{"compound": "amorphous In-Ga-Zn oxide (In:Ga:Zn = 5:1:6)", "system": "O atom (bonded to 1 In and 3 Zn; 3.46 Å from the defect) at an O vacancy with one H 3.7 Å away (charge -1; as H on metal; the missing O was bonded to 2 In and 2 Zn; the metals nearest to the vacant site are Zn at 1.8 Å, In at 2.0 Å, Zn at 2.3 Å, In at 2.7 Å and In at 3.4 Å)", "method": "HSE06 on r2SCAN geometries", "remark": "such values missed their lab check; a learned potential made the glass; it may ionize in a larger cell; metals trap two of the electrons, and in HSE06 such forms are almost never as stable as charge +1", "¹⁷O NMR quadrupolar coupling parameter C_Q [MHz]": 3.21}
{"compound": "amorphous In-Zn oxide (In:Zn = 2:1)", "system": "O atom (bonded to 3 In and 1 Zn at 2.14 to 2.30 Å), defect-free, quenched sample 3", "method": "r2SCAN", "remark": "such values missed their lab check; a learned potential made the glass", "¹⁷O NMR quadrupolar coupling parameter C_Q [MHz]": 3.90, "EFG asymmetry parameter η": 0.45}